According to DFT (PBE), VZrSi2 (Pmmm, no. 47) has a mean atomic volume of 15.6 Å³/atom. At the MS2 level, Hg2Pt (P4/mmm, no. 123) (+3% uniaxial strain along [110]) (remark: doubtful) shows a mean Fermi speed of 9.492 10⁵ m/s.